First-principles data

| compound | space group | method | formation energy [eV per atom] |
|---|---|---|---|
| Zn4TeO3 | P-43m | MACE-MPA-0 (machine-learned potential) | -1.10 |